Calculated properties

When HfIr2In [I4/mmm] is calculated with PBEsol, the density of states within about 0.2 eV of the Fermi level is 0.228 states/eV per atom, the mean Fermi velocity is 8.751 10⁵ m/s, the shear modulus (Hill average) is 104.8 GPa, the Young's modulus (Hill average) is 271.8 GPa, the elastic constant C11 is 321.2 GPa and the elastic constant C12 is 159.9 GPa.

We ran r²SCAN on the neutral barium vacancy (23-fold site) in Ba$_3$MnGe$_2$O$_8$ [P$\bar{3}$m1] (cell size N$_{atoms}$ = 28) (remark: doubtful: the cell's symmetry or starting geometry may have kept it from a lower structure) and found that its largest shift of a host atom is 0.329 Å.